## HfO2, (100) slab, about 7 Å thick, with sulfur in place of the outermost oxygen
TPSS results
work function: 4.10 eV

## B20 RhGe, (001) slab, 7.3 Å slab
DFT (PBE) results
work function: 4.51 eV

## In3NAs2 (I-4m2), (100) surface, 8.1 Å film
DFT (PBEsol) results
remark: doubtful
work function: 4.66 eV

## GeSb2Te4, neutral Sb vacancy (site 1 of 2) in a sheet, 28-atom cell
DFT (r2SCAN) results
remark: doubtful
work function: 5.32 eV